DFT results

compound & symmetry & method & total (electronic + ionic) dielectric constant & observed \\
\hline
Sm2Zr2O7 & Fd-3m & r2SCAN & 36 & static permittivity = 20.5 (ceramic) \\
Cs$_2$ZrSeCl$_4$ & Cmcm, No. 63 & r2SCAN & 11 & - \\
SnB$_2$O$_3$F$_2$ & P31m, No. 157 & r2SCAN+rVV10 & 11 & - \\
LiNbWO$_6$ & R3, No. 146 & r2SCAN & 36 & - \\